DFT results

formula; symmetry; case; theory; electron band mass [mₑ]
beta-zirconium nitride iodide; -; -1.5% biaxial strain parallel to (0001), zero out-of-plane strain; rev-vdW-DF2; 0.86
Cd6MgSeTe6; Cm; -; PBEsol; 0.06